formula & symmetry & system & method & remark & result \\
\hline
triclinic PbTe$_8$Se$_7$O$_{32}$ & P1, #1 & - & r²SCANh & - & theoretical band gap 2.83 eV \\
monoclinic FePuSi$_2$ & P2$_1$/m, #11 & N$_\text{i}$ center & r²SCAN & - & E$_{bind}$ (single N interstitial) 0.67 eV; relaxation volume of one N interstitial 7.9 Å³; change in total magnetization of the cell upon insertion of one N atom 0.00 Bohr magnetons \\
tetragonal ZrSc$_3$O(111) & P4/mmm, #123 & slab: large & BEEF-vdW, on RPBE's structures & relaxed again into space group Pm-3m & adsorption energy ΔE_H calculated with the BEEF-vdW functional -1.03 eV \\
monoclinic UCaBa$_2$O$_6$(001) & P2$_1$/c, #14 & - & r²SCAN & - & surface energy γ 0.92 J/m2 \\
triclinic Nb$_8$TlLi$_3$O$_{22}$(01-1) & P1, #1 & - & r²SCAN & - & surface energy γ 0.75 J/m2 \\
rhombohedral Bi$_2$PbPo$_2$S$_2$ & R-3m, #166 & - & r²SCAN+rVV10 & - & formation energy -0.38 eV/atom \\
orthorhombic ordered PbZr$_{0.2}$Ti$_{0.8}$O$_3$ & Cmm2, #35 & - & HSE06 & - & theoretical SOC-corrected band gap 3.17 eV \\
triclinic ordered Sr$_2$Hg$_{0.125}$Zn$_{0.875}$P$_2$ & P1, #1 & - & HSEsol & - & theoretical band gap 1.47 eV \\